Computed values

According to HSE06, the indium-lithium pair (In_Ga–Li_Ga) in gallium nitride (GaN) (charge -1, spin 1/2, about Cs symmetry, nucleus: Li with 4 N at 1.95 to 2.36 Å, part of the defect, 2.36 Å from the atom with the most spin) has an a_iso(⁷Li) of -6.91 MHz, a ⁷Li dipolar hyperfine coupling T (A∥ = a_iso + 2T) of 2.73 MHz, a CQ(⁷Li) of -0.38 MHz, a η_EFG of 0.02, a spin-up minus spin-down electron count in the atom's Voronoi cell of 0.020 electrons and a s-orbital spin population in the atom's PAW sphere of -0.001 electrons.
At the r2SCAN+rVV10 level, a gain peak (mostly the antisymmetric C-H stretch of CH3 bonded to N; the 2nd highest in wavenumber of 5 such) in the infrared difference spectrum (after less before, reacting groups only, field normal to the surface, 20 cm-1 line width) of the step Hf(NMe2)4 → Hf(NMe2)3* + NMe2* on bare aluminum (111) substrate (cell area 1.1 nm²) (remark: not checked against measurements; the product may have lower forms) shows an increase in infrared intensity per cell (equivalent single line of the same height) of 8.3 km/mol.
According to r2SCAN, P bound to the Al vacancy in AlOs (Pm-3m) (8 Os and 6 Al around the phosphorus atom) has a partial charge on phosphorus from Bader analysis of -0.10 e and a V_Bader(P) of 11.6 Å3.
According to r2SCAN+rVV10, a single S adatom on bare RuAl(110) (remark: this method missed its lab check on barriers; the program warned about an electronic state; the slab's magnetism may be an artefact) has a hopping diffusion barrier E_hop along the lowest-barrier direction of 0.729 eV.